Calculated properties

formula & case & method & remark & B(attacked)–O(leaving) distance [Å] & B(attacked)–Cl(molecule) distance [Å] & separation between the incoming molecule's Cl and the transferred H [Å] & distance between the leaving O and the transferred H [Å] \\
\hline
borophosphosilicate glass with a 3:2:14 molar ratio of boron to phosphorus to silicon (model composition Si28B6P4O75) & reaction B-O + HCl → B-Cl + H-O of one molecule with one B-O bond, at one 1.38 Å bond picked as typical, with the attacked B bonded to 3 O, and the leaving O to 1 B and 1 P at an angle of 142° to the bond, in the product & r2SCAN+rVV10 & the glass is a bond-switching model & 2.46 & 1.78 & 3.40 & 0.98 \\